NiPt$_2$Pd$_3$Fe$_2$ in Amm2, no. 38, -1.5% [010] uniaxial strain
functional: DFT (PBEsol)
volume: 13.4 Å3/atom

Ca2IrAlO6 in C2/m, on the lattice of Ca2IrGaO6
functional: DFT (r2SCAN)
net spin moment: 0.20 Bohr magnetons per atom

TiMn$_2$ZnO$_6$ in R3, no. 146
functional: DFT (r2SCAN)
effective mass of electrons: 2.20 m_e

Ni$_4$RuHf in F$\bar{4}$3m, no. 216
functional: DFT (PBEsol)
calculated density: 11.61 g/cm3
⟨d$_{NN}$⟩: 2.476 Å
lattice parameter a: 6.651 Å
average distance from the Ru site to its 16 nearest neighbors: 2.787 Å

CuAg$_7$ in Pmmm, no. 47
functional: DFT (LDA)
density of states within about 0.2 eV of the Fermi energy: 0.264 states/eV per atom

Ge$_3$Sn$_6$C in R3m, no. 160
functional: mBEEF
remark: doubtful: it includes the strain energy of another functional's geometry
E$_f$: 0.37 eV per atom

AgPt in R$\bar{3}$m, no. 166, external pressure of 7.5 GPa
functional: TPSS
density of states within about 0.2 eV of the Fermi energy: 0.653 states/eV per atom
Fermi velocity averaged over the Fermi surface: 5.512 10⁵ m/s

AgBaNaGeS$_4$ in I$\bar{4}$, no. 82
functional: DFT (PBEsol)
static ε$_r$: 11.6

Ag6Ge2O7 in P21, -2% uniaxial strain along [001]
functional: DFT (r2SCAN)
ΔE vs. the undeformed cell: 0.501 meV per atom
uniaxial normal stress (compression negative): -0.566 GPa

NiPt$_6$Fe in P4/mmm, no. 123, (001) in-plane biaxial strain of +2%
functional: SCAN+rVV10
net spin moment: 0.73 Bohr magnetons per atom

Fe$_4$USi$_4$ in I4/m, no. 87
functional: hybrid DFT (HSE06)
remark: not the ground state
density of states within about 0.2 eV of the Fermi energy: 0.240 states/eV per atom
degree of spin polarisation around E$_F$: -19.47 %
maximum local spin moment: 1.978 μ_B

ScInGe$_2$O$_7$ in C2/m, no. 12
functional: BEEF-vdW
50th-percentile optical transition energy: 8.127 eV

ZrBi$_2$CaO$_6$ in R3, no. 146
functional: DFT (r2SCAN)
onset energy of strong light absorption (abs. coeff. 10/μm): 3.762 eV
R at 589 nm: 17.17 %
index of refraction at 589 nm: 2.415
imaginary part of the refractive index at 589 nm: 0.000
index of refraction at 193 nm: 2.205
imaginary part of the refractive index at 193 nm: 1.736

NiPdPtFe$_5$ in Amm2, no. 38, (001) in-plane biaxial strain of +0.5%
functional: DFT (PBEsol)
volume: 12.3 Å3/atom

RuOCl$_2$ in Immm, no. 71, external pressure of 4 GPa
functional: r²SCAN+D3(BJ)
longest O–neighbour distance in the first coordination sphere: 1.813 Å
volumetric change: -8.894 %

MnIrO4 in Pmc21
functional: rVV10
lattice parameter a: 3.052 Å
cell length b: 5.225 Å
lattice parameter c: 8.615 Å
calculated density: 7.523 g/cm3
⟨d$_{NN}$⟩: 1.959 Å
closest interatomic contact involving iridium: 2.025 Å